Calculated properties

According to r2SCAN+SOC, Au2GaHf (P4/mmm, #123) has a density of states within about 0.2 eV of the Fermi energy of 0.629 states/eV per atom and a ⟨vF⟩ of 5.159 10⁵ m/s.

According to DFT (PBEsol), Sb2SeY3 (P-3m1, #164) has a compression modulus of 71 GPa.

According to PET-MAD-S 1.6 (machine-learned potential), AuLa2Rh (Amm2, #38) has a Hill-averaged shear modulus GH of 16.61 GPa, a polycrystalline Young's modulus (Hill) of 45.70 GPa, a ν_VRH of 0.376, a longitudinal sound velocity vl (polycrystalline) of 2.974 km/s, a vt (polycrystal) of 1.325 km/s and a Debye temperature from elastic constants of 151.5 K.

According to DFT (r2SCAN), Ir2MgMo (P4/mmm, #123) has a compression modulus of 210 GPa.